{"compound": "ordered Si0.5Ge0.125Sn0.375", "space_group": "No. 8", "method": "r²SCAN+rVV10", "cell volume per atom [Å³/atom]": 25.4}
{"compound": "HfWO5", "space_group": "Pmn21", "method": "LDA", "cell volume per atom [Å³/atom]": 13.8}